Calculated properties

With optPBE-vdW, we obtain for a neutral zinc vacancy (V(Zn)) in Pt9Zn2In in P4/mmm (24-atom supercell, referenced to the pure elements) (remark: doubtful: it includes the strain energy of another functional's geometry) a defect formation energy of 1.81 eV.
With DFT-r2SCAN, we obtain for PtPd3Ge2Si2 in P4mm a density of states within about 0.4 eV of the Fermi level of 0.259 states/eV per atom.
Calculations on a slab model of the (10-10) surface of FeGa2Al6 (around 12 Å in thickness, indices relative to the ordered structure's axes, outermost Al exchanged for Tl) with SOGGA yield a density of states within about 0.2 eV of the Fermi level of 0.399 states/eV per atom, a spin polarisation near the Fermi level of -1.84 % and a largest spin moment on one atom of 0.465 μB.
With DFT (LDA), we obtain for L12 TaIr3 in Pm-3m a density of states within about 0.4 eV of the Fermi level of 0.426 states/eV per atom.
With DFT-PBEsol, we obtain for Mn3Fe4Co in Pmm2 (remark: doubtful) a net moment of 0.06 μB/atom.
Calculations on PtAlO4 in I4_1md with r2SCAN+D3(BJ) yield a density of states within about 0.4 eV of the Fermi level of 0.440 states/eV per atom.
Calculations on substitutional molybdenum on the niobium site (Mo(Nb)) in NbFe4Rh in F-43m (substituted fraction x = 1/4) with DFT-PBEsol (remark: doubtful) yield a density of states within about 0.4 eV of the Fermi level of 1.131 states/eV per atom, a spin polarisation near the Fermi level of 3.71 %, a net spin moment of the cell of 24.34 μB and a largest spin moment on one atom of 1.661 μB.
Calculations on the (010) surface of SnGe2SeTe2 in Cm (4.2 Å film) with optB86b-vdW yield an electron affinity of 4.08 eV.
Calculations on a (11-20)-oriented surface of ScHfN in P3m1 (4.8 Å thick) with HISS yield a calculated band gap of 0.00 eV.
With r2SCAN+D3(BJ)-ATM, we obtain for a (010)-oriented surface of MgCd3Te4 in Cm (11.5 Å thick) (remark: doubtful: it includes the strain energy of another functional's geometry) a surface energy of 0.35 J/m2.
With MACE-MPA-0 (machine-learned potential), we obtain for substitutional scandium on the aluminum site (Sc(Al)) in tetragonal Pt3Al in P4/mbm (substituted fraction x = 1/8) a substitution energy of -1.11 eV.
With PET-OMat-S (machine-learned potential), we obtain for Cd4ZnS5 in I-4 a volume of 24.8 Å³/atom.
With DFT-r2SCAN, we obtain for RuPtNiAl3 in P4mm a density of states within about 0.4 eV of the Fermi level of 0.289 states/eV per atom.
Calculations on a (010)-oriented surface of CaMg2S3 in Immm (13.5 Å thick) with HISS (remark: doubtful: it includes the strain energy of another functional's geometry) yield a surface energy of 0.42 J/m2.
With DFT-PBEsol, we obtain for a (101) film of TiHg (about 14 Å thick, with Pd for the outermost Hg) (remark: doubtful) a density of states within about 0.2 eV of the Fermi level of 1.154 states/eV per atom, a spin polarisation near the Fermi level of 1.46 % and a largest spin moment on one atom of 0.939 μB.
Calculations on a neutral copper vacancy (V(Cu)) (next to 8 Cu and 2 W) in WCu4 in Pm (supercell of 30 atoms) with DFT-PBEsol yield a density of states within about 0.4 eV of the Fermi level of 0.572 states/eV per atom.